Task: estimate the PET-OMAD-S+D3(BJ) (machine-learned potential) result for Ba₂BiLaO₆ (space group C2/m) (-3% uniaxial strain along [010]) (remark: without LO-TO splitting).
Answer: top optical phonon 627 cm⁻¹

Task: estimate the HSE06 hybrid DFT result for Cr2MoSi (space group Ama2).
Answer: computed band gap 0.0 eV